Calculated properties

formula & space group & case & theory & remark & result \\
\hline
BaZnAsF & P4/nmm & neutral Zn vacancy, 32-atom cell & r2SCAN & doubtful: the moment doesn't fit the electron count, so bands are partly filled on this k-mesh & net spin moment of the cell 0.664 μB; largest spin moment on one atom 0.086 μB \\
La-Pd-Au compound La$_2$Pd$_5$Au$_5$ & P-3m1 & neutral gold vacancy (8-fold site), 36-atom host supercell, chemical potentials taken from the elemental phases & r2SCAN & doubtful: it includes the strain energy of another functional's geometry & formation energy 1.1 eV \\